Relaxed structures from a DFT study of Ir on Si's site at the perfect 60° dislocation in Si (Fd-3m)

They can include metastable forms and reference structures, such as a clean host or a free molecule. Learned potentials proposed many of the starting structures, and made any amorphous part.

The defect in the dipole's cell (IrSi575, charge +1), relaxed in r2SCAN:
576
Lattice="18.2425 -18.9558 -1.0481 21.6862 18.9558 0.6063 0 0 15.3992" pbc="T T T"
Si 23.816 -0.412 -0.152
Si 17.629 -2.761 -0.058
Si 25.937 0.458 -0.126
Si 19.811 -16.198 0.001
Si 15.428 -15.433 0.037
Si 22.1 -15.398 0.017
Si 20.047 -6.723 0.049
Si 15.478 -3.599 0.005
Si 22.108 -3.562 -0.027
Si 24.316 -2.739 0.001
Si 15.616 -13.085 0.119
Si 22.27 -13.028 0.067
Si 17.827 -12.253 0.078
Si 24.545 -12.263 0.111
Si 17.882 -9.893 0.099
Si 24.595 -9.866 0.109
Si 20.095 -9.086 0.078
Si 13.497 -6.839 0.138
Si 26.852 -6.633 0.13
Si 15.639 -5.953 0.083
Si 22.26 -5.924 0.053
Si 11.3 -3.184 0.139
Si 13.531 -9.158 0.165
Si 26.852 -9.063 0.171
Si 29.101 -5.736 0.192
Si 29.112 -3.271 0.154
Si 11.332 -9.894 0.329
Si 10.896 -0.934 0.329
Si 31.554 -2.633 0.364
Si 9.128 -6.154 0.469
Si 38.795 -0.424 0.507
Si 32.268 -0.339 0.487
Si 34.522 0.391 0.526
Si 6.915 -6.801 0.589
Si 9.146 -3.866 0.581
Si 34.877 2.739 0.683
Si 4.995 -2.744 0.751
Si 30.766 3.815 0.875
Si 33.009 6.755 0.864
Si 5.437 -0.408 0.965
Si 7.712 0.313 1.037
Si 1.144 0.413 0.967
Si 30.794 6.103 0.972
Si 8.398 2.623 1.135
Si 28.6 9.845 1.115
Si 26.47 6.716 1.248
Si 29.082 0.848 1.329
Si 28.615 3.1 1.282
Si 10.844 3.293 1.346
Si 10.841 5.748 1.3
Si 13.088 9.065 1.321
Si 26.42 9.061 1.255
Si 24.307 13.066 1.34
Si 17.678 5.912 1.441
Si 24.294 5.936 1.399
Si 13.095 6.637 1.366
Si 19.889 6.71 1.438
Si 19.838 9.073 1.403
Si 15.346 9.862 1.379
Si 22.048 9.881 1.375
Si 22.099 12.239 1.393
Si 15.394 12.256 1.376
Si 17.668 13.02 1.414
Si 24.464 15.419 1.415
Si 15.627 2.726 1.504
Si 17.837 3.547 1.526
Si 24.438 3.595 1.527
Si 17.837 15.388 1.462
Si 20.122 16.188 1.472
Si 22.299 2.743 1.564
Si 13.978 -0.457 1.677
Si 20.534 -0.416 1.741
Si 16.117 0.389 1.67
Si 27.159 -0.304 1.818
Si 22.708 0.402 1.758
Si 16.488 -16.234 1.945
Si 18.733 -15.399 1.931
Si 18.757 -3.569 1.883
Si 14.379 -2.808 1.924
Si 20.942 -2.762 1.876
Si 18.917 -13.039 1.993
Si 21.159 -12.237 1.992
Si 21.214 -9.869 2.004
Si 16.792 -9.099 2.031
Si 23.454 -9.079 2.024
Si 16.737 -6.745 2.008
Si 23.418 -6.699 1.99
Si 18.922 -5.929 1.967
Si 25.654 -5.884 2.032
Si 12.366 -3.909 2.044
Si 25.541 -3.501 1.958
Si 27.783 -2.613 2.021
Si 14.569 -12.263 2.057
Si 14.608 -9.927 2.087
Si 27.974 -9.914 2.115
Si 30.232 -6.609 2.142
Si 12.436 -6.191 2.116
Si 10.236 -9.167 2.292
Si 32.525 -5.883 2.251
Si 32.652 -3.499 2.292
Si 34.997 -2.762 2.349
Si 31.228 0.69 2.322
Si 10.231 -6.867 2.358
Si 35.518 -0.433 2.445
Si 5.871 -5.971 2.535
Si 8.131 -2.955 2.541
Si 37.778 0.38 2.455
Si 5.944 -3.642 2.64
Si 31.748 2.937 2.747
Si 33.948 3.615 2.656
Si 10.85 -0.897 2.775
Si 34.05 5.943 2.761
Si 2.189 -0.395 2.894
Si 4.477 0.409 2.932
Si 29.716 6.82 2.947
Si 8.571 -0.671 2.955
Si 4.944 2.747 2.992
Si 29.698 9.123 3.019
Si 7.294 3.47 3.06
Si 7.416 5.862 3.094
Si 27.552 6.032 3.202
Si 9.707 6.604 3.201
Si 11.963 9.91 3.226
Si 25.327 9.896 3.179
Si 25.358 12.233 3.234
Si 12.154 2.627 3.328
Si 27.634 3.711 3.317
Si 14.287 5.879 3.313
Si 23.192 6.733 3.321
Si 16.484 9.071 3.314
Si 23.141 9.083 3.29
Si 18.723 9.859 3.328
Si 18.777 12.228 3.336
Si 21.016 13.031 3.328
Si 14.405 3.496 3.395
Si 21.01 5.915 3.368
Si 16.523 6.691 3.353
Si 21.194 15.392 3.387
Si 23.437 16.223 3.365
Si 12.693 0.307 3.505
Si 18.992 2.747 3.479
Si 25.548 2.795 3.458
Si 21.173 3.558 3.468
Si 17.222 -0.423 3.639
Si 19.385 0.4 3.638
Si 23.908 -0.395 3.709
Si 26.069 0.483 3.733
Si 22.107 -3.555 3.824
Si 17.637 -2.766 3.799
Si 19.798 -16.195 3.853
Si 15.458 -15.433 3.892
Si 22.087 -15.393 3.867
Si 22.262 -13.027 3.918
Si 17.834 -12.253 3.93
Si 17.885 -9.892 3.95
Si 20.098 -9.085 3.928
Si 20.048 -6.719 3.898
Si 15.641 -5.957 3.939
Si 22.262 -5.923 3.902
Si 15.489 -3.601 3.851
Si 11.226 -2.998 3.853
Si 24.323 -2.741 3.853
Si 15.623 -13.079 3.964
Si 24.539 -12.264 3.959
Si 24.589 -9.871 3.959
Si 13.543 -9.184 4.045
Si 26.846 -9.073 4.021
Si 13.513 -6.873 4.044
Si 26.839 -6.649 3.979
Si 29.092 -5.762 4.042
Si 29.084 -3.312 3.997
Si 11.337 -9.907 4.185
Si 31.516 -2.651 4.199
Si 32.097 -0.324 4.246
Si 9.141 -6.096 4.31
Si 34.426 0.401 4.337
Si 6.927 -6.756 4.434
Si 9.141 -3.798 4.408
Si 38.81 -0.429 4.368
Si 34.92 2.731 4.548
Si 5.021 -2.748 4.612
Si 30.799 3.783 4.749
Si 33.013 6.741 4.723
Si 1.134 0.416 4.816
Si 30.799 6.08 4.839
Si 5.537 -0.421 4.853
Si 7.881 0.291 4.972
Si 8.43 2.629 4.993
Si 28.604 9.892 4.965
Si 26.425 6.859 5.087
Si 26.398 9.168 5.102
Si 10.857 3.302 5.204
Si 10.847 5.753 5.154
Si 24.297 5.948 5.244
Si 13.098 6.64 5.217
Si 13.089 9.066 5.171
Si 15.347 9.858 5.231
Si 22.053 9.88 5.223
Si 15.398 12.249 5.23
Si 22.103 12.24 5.242
Si 24.317 13.054 5.184
Si 28.72 2.959 5.267
Si 17.678 5.909 5.293
Si 19.892 6.707 5.29
Si 19.841 9.072 5.253
Si 17.671 13.014 5.265
Si 17.842 15.38 5.315
Si 24.481 15.412 5.267
Si 20.123 16.185 5.323
Si 15.622 2.729 5.358
Si 22.302 2.753 5.409
Si 17.843 3.543 5.389
Si 24.445 3.597 5.364
Si 13.848 -0.499 5.502
Si 16.017 0.38 5.509
Si 20.548 -0.413 5.575
Si 22.711 0.411 5.578
Si 18.762 -3.569 5.738
Si 20.946 -2.76 5.729
Si 27.239 -0.325 5.712
Si 16.483 -16.234 5.814
Si 18.731 -15.404 5.795
Si 21.156 -12.241 5.847
Si 23.414 -6.704 5.843
Si 18.931 -5.928 5.82
Si 12.296 -3.736 5.808
Si 25.54 -3.508 5.81
Si 14.383 -2.808 5.764
Si 18.914 -13.043 5.85
Si 14.589 -12.276 5.914
Si 14.627 -9.95 5.948
Si 21.211 -9.871 5.857
Si 16.799 -9.096 5.883
Si 23.451 -9.084 5.877
Si 16.746 -6.74 5.861
Si 12.391 -6.062 5.933
Si 25.65 -5.89 5.885
Si 27.788 -2.641 5.875
Si 27.973 -9.913 5.967
Si 30.231 -6.611 5.994
Si 10.243 -9.142 6.132
Si 32.523 -5.877 6.096
Si 32.647 -3.49 6.13
Si 10.225 -6.84 6.198
Si 34.992 -2.761 6.192
Si 31.372 0.647 6.237
Si 35.473 -0.425 6.259
Si 37.754 0.382 6.29
Si 5.888 -5.953 6.395
Si 8.193 -2.947 6.417
Si 29.091 0.883 6.4
Si 5.989 -3.623 6.506
Si 33.998 3.623 6.52
Si 31.815 2.933 6.613
Si 34.068 5.949 6.619
Si 2.173 -0.398 6.725
Si 4.44 0.416 6.743
Si 4.942 2.75 6.831
Si 29.713 6.856 6.788
Si 8.773 -0.722 6.914
Si 7.293 3.482 6.899
Si 7.414 5.87 6.939
Si 29.703 9.154 6.859
Si 27.572 3.904 7.045
Si 27.506 6.184 7.012
Si 9.706 6.608 7.05
Si 23.146 9.092 7.143
Si 11.963 9.909 7.078
Si 25.325 9.928 7.054
Si 25.366 12.26 7.098
Si 12.153 2.597 7.186
Si 14.396 3.488 7.247
Si 14.284 5.873 7.165
Si 21.02 5.918 7.222
Si 16.52 6.687 7.204
Si 23.202 6.739 7.171
Si 16.484 9.067 7.164
Si 18.722 9.856 7.177
Si 18.777 12.224 7.187
Si 21.016 13.026 7.177
Si 21.19 15.386 7.235
Si 23.428 16.216 7.205
Si 19.024 2.753 7.34
Si 25.575 2.798 7.287
Si 21.219 3.562 7.338
Si 12.757 0.283 7.429
Si 17.229 -0.413 7.459
Si 23.825 -0.398 7.543
Si 19.409 0.404 7.475
Si 25.962 0.448 7.54
Si 17.634 -2.756 7.645
Si 19.813 -16.202 7.705
Si 22.1 -15.401 7.719
Si 15.482 -3.593 7.708
Si 22.109 -3.556 7.676
Si 24.319 -2.735 7.7
Si 15.445 -15.438 7.769
Si 15.619 -13.087 7.831
Si 22.268 -13.032 7.769
Si 17.829 -12.253 7.786
Si 24.544 -12.267 7.813
Si 17.882 -9.893 7.805
Si 24.592 -9.871 7.812
Si 20.095 -9.085 7.782
Si 13.502 -6.832 7.84
Si 20.048 -6.72 7.753
Si 26.844 -6.643 7.831
Si 15.644 -5.948 7.785
Si 22.261 -5.922 7.755
Si 11.304 -3.175 7.84
Si 13.54 -9.151 7.866
Si 26.849 -9.07 7.873
Si 29.097 -5.754 7.896
Si 29.099 -3.3 7.852
Si 11.34 -9.881 8.03
Si 10.896 -0.927 8.03
Si 31.542 -2.642 8.052
Si 9.134 -6.139 8.174
Si 38.797 -0.426 8.214
Si 32.226 -0.338 8.153
Si 34.496 0.389 8.218
Si 6.918 -6.775 8.292
Si 9.149 -3.854 8.284
Si 34.901 2.727 8.435
Si 4.997 -2.745 8.45
Si 30.803 3.846 8.563
Si 33.019 6.769 8.565
Si 5.438 -0.409 8.665
Si 7.712 0.312 8.736
Si 1.147 0.408 8.671
Si 30.802 6.132 8.68
Si 29.044 0.939 8.847
Si 8.397 2.623 8.833
Si 28.602 9.877 8.821
Si 28.637 3.194 8.955
Si 10.842 3.294 9.045
Si 10.84 5.748 9.001
Si 26.425 6.863 8.967
Si 13.088 9.065 9.022
Si 26.396 9.17 8.975
Si 24.309 13.064 9.041
Si 17.68 5.914 9.141
Si 24.303 5.953 9.1
Si 13.094 6.639 9.067
Si 19.892 6.711 9.138
Si 19.84 9.074 9.103
Si 15.346 9.861 9.079
Si 22.051 9.881 9.074
Si 22.101 12.24 9.092
Si 15.396 12.254 9.077
Si 17.67 13.018 9.113
Si 24.465 15.417 9.114
Si 15.627 2.728 9.204
Si 17.838 3.548 9.229
Si 24.549 3.616 9.234
Si 17.839 15.386 9.163
Si 20.124 16.186 9.173
Si 22.379 2.766 9.289
Si 13.979 -0.453 9.378
Si 20.561 -0.399 9.448
Si 16.119 0.391 9.373
Si 27.202 -0.273 9.482
Si 22.746 0.421 9.467
Si 18.743 -15.4 9.641
Si 18.765 -3.561 9.587
Si 14.381 -2.803 9.627
Si 20.953 -2.749 9.581
Si 16.502 -16.237 9.665
Si 18.922 -13.039 9.697
Si 21.162 -12.235 9.695
Si 21.218 -9.865 9.706
Si 16.785 -9.101 9.735
Si 23.457 -9.073 9.726
Si 16.737 -6.745 9.712
Si 23.425 -6.691 9.691
Si 18.924 -5.923 9.671
Si 25.659 -5.871 9.733
Si 12.369 -3.903 9.745
Si 25.555 -3.483 9.657
Si 27.796 -2.592 9.715
Si 14.551 -12.272 9.761
Si 14.598 -9.935 9.792
Si 27.974 -9.913 9.818
Si 30.232 -6.608 9.847
Si 12.442 -6.184 9.817
Si 32.525 -5.88 9.949
Si 10.247 -9.148 9.992
Si 32.649 -3.495 9.984
Si 34.994 -2.763 10.047
Si 31.16 0.706 9.96
Si 10.239 -6.852 10.061
Si 35.495 -0.431 10.142
Si 5.869 -5.963 10.243
Si 8.13 -2.95 10.244
Si 37.765 0.38 10.155
Si 5.944 -3.637 10.344
Si 33.875 3.6 10.378
Si 10.849 -0.896 10.476
Si 31.647 2.93 10.488
Si 34.027 5.925 10.467
Si 2.193 -0.399 10.596
Si 4.48 0.407 10.634
Si 8.571 -0.667 10.657
Si 4.948 2.745 10.693
Si 29.736 6.871 10.654
Si 29.712 9.164 10.721
Si 7.296 3.469 10.76
Si 7.418 5.862 10.795
Si 27.545 6.176 10.879
Si 9.707 6.605 10.902
Si 11.963 9.91 10.929
Si 25.315 9.926 10.917
Si 12.151 2.627 11.026
Si 27.812 3.91 10.988
Si 14.287 5.879 11.012
Si 23.192 6.734 11.025
Si 16.484 9.072 11.014
Si 23.138 9.086 10.993
Si 18.724 9.859 11.028
Si 18.778 12.227 11.036
Si 25.351 12.255 10.954
Si 21.018 13.029 11.029
Si 14.399 3.496 11.092
Si 21.01 5.918 11.07
Si 16.523 6.692 11.052
Si 21.196 15.389 11.088
Si 23.44 16.218 11.068
Si 12.692 0.308 11.206
Si 19.002 2.747 11.172
Si 25.724 2.883 11.228
Si 21.187 3.561 11.162
Si 17.225 -0.426 11.339
Si 19.39 0.4 11.338
Si 23.974 -0.345 11.42
Si 26.154 0.573 11.411
Si 22.134 -3.526 11.526
Si 17.632 -2.772 11.5
Si 19.812 -16.196 11.555
Si 15.438 -15.431 11.593
Si 22.097 -15.391 11.568
Si 22.268 -13.024 11.618
Si 17.832 -12.249 11.628
Si 17.888 -9.887 11.65
Si 20.103 -9.075 11.628
Si 20.06 -6.706 11.599
Si 15.626 -5.975 11.64
Si 22.277 -5.899 11.602
Si 15.483 -3.613 11.552
Si 11.224 -2.998 11.554
Si 24.356 -2.698 11.554
Si 15.619 -13.078 11.663
Si 24.543 -12.26 11.66
Si 24.594 -9.865 11.659
Si 13.501 -9.225 11.746
Si 26.85 -9.064 11.723
Si 13.494 -6.904 11.744
Si 26.846 -6.635 11.68
Si 29.093 -5.745 11.746
Si 29.099 -3.286 11.69
Si 11.286 -9.977 11.881
Si 31.517 -2.64 11.891
Si 32.041 -0.303 11.911
Si 9.14 -6.096 12.013
Si 34.388 0.406 12.027
Si 6.926 -6.755 12.139
Si 9.139 -3.798 12.11
Si 38.806 -0.431 12.064
Si 5.021 -2.747 12.317
Si 34.889 2.736 12.251
Si 30.337 3.57 12.43
Si 32.917 6.647 12.416
Si 1.133 0.417 12.514
Si 30.689 5.912 12.521
Si 5.538 -0.421 12.556
Si 7.882 0.291 12.674
Si 8.432 2.629 12.694
Si 28.603 9.893 12.672
Ir 28.28 2.414 12.766
Si 26.435 6.845 12.827
Si 26.402 9.159 12.824
Si 10.858 3.301 12.904
Si 10.847 5.752 12.855
Si 24.297 5.955 12.95
Si 13.098 6.64 12.917
Si 13.089 9.066 12.872
Si 15.347 9.861 12.93
Si 22.05 9.879 12.927
Si 22.102 12.239 12.945
Si 15.397 12.253 12.929
Si 24.314 13.059 12.904
Si 17.675 5.908 12.991
Si 19.888 6.707 12.99
Si 19.839 9.072 12.955
Si 17.671 13.015 12.964
Si 17.84 15.38 13.012
Si 24.48 15.415 12.978
Si 20.122 16.184 13.021
Si 15.616 2.725 13.05
Si 22.315 2.758 13.095
Si 17.834 3.54 13.076
Si 24.458 3.607 13.068
Si 13.845 -0.505 13.199
Si 16.012 0.375 13.205
Si 20.561 -0.409 13.271
Si 22.726 0.419 13.276
Si 18.765 -3.569 13.436
Si 20.949 -2.756 13.426
Si 27.292 -0.137 13.447
Si 16.486 -16.231 13.5
Si 18.735 -15.399 13.487
Si 18.919 -13.037 13.545
Si 21.162 -12.231 13.544
Si 23.437 -6.674 13.541
Si 18.93 -5.928 13.518
Si 12.291 -3.748 13.507
Si 25.585 -3.437 13.513
Si 14.377 -2.816 13.463
Si 14.573 -12.278 13.606
Si 14.618 -9.955 13.644
Si 21.221 -9.859 13.554
Si 16.792 -9.098 13.579
Si 23.464 -9.063 13.574
Si 16.745 -6.743 13.559
Si 12.381 -6.076 13.631
Si 25.679 -5.843 13.585
Si 27.85 -2.528 13.567
Si 27.976 -9.91 13.666
Si 30.233 -6.603 13.694
Si 10.225 -9.172 13.828
Si 32.523 -5.868 13.795
Si 32.646 -3.477 13.829
Si 10.217 -6.864 13.894
Si 34.992 -2.757 13.889
Si 35.46 -0.42 13.945
Si 37.747 0.385 13.981
Si 31.442 0.646 13.967
Si 5.886 -5.957 14.1
Si 8.191 -2.949 14.118
Si 5.987 -3.627 14.21
Si 33.899 3.634 14.182
Si 31.677 2.962 14.25
Si 34.048 5.947 14.308
Si 2.171 -0.394 14.425
Si 4.44 0.419 14.443
Si 29.213 0.91 14.356
Si 4.947 2.751 14.533
Si 29.696 6.802 14.47
Si 8.773 -0.725 14.615
Si 7.297 3.484 14.6
Si 27.63 3.635 14.63
Si 7.417 5.871 14.639
Si 29.691 9.109 14.553
Si 27.548 5.971 14.665
Si 9.708 6.611 14.75
Si 23.143 9.089 14.845
Si 11.964 9.914 14.777
Si 25.331 9.906 14.774
Si 25.369 12.244 14.81
Si 12.153 2.594 14.885
Si 14.396 3.485 14.945
Si 14.283 5.871 14.864
Si 21.015 5.916 14.921
Si 16.519 6.687 14.903
Si 23.196 6.738 14.876
Si 16.482 9.067 14.864
Si 18.72 9.857 14.878
Si 18.774 12.224 14.887
Si 21.013 13.026 14.878
Si 21.187 15.386 14.935
Si 23.424 16.222 14.909
Si 19.004 2.748 15.022
Si 25.529 2.794 15.016
Si 21.19 3.557 15.012
Si 12.755 0.279 15.127
Si 17.223 -0.418 15.152
Si 19.401 0.4 15.165
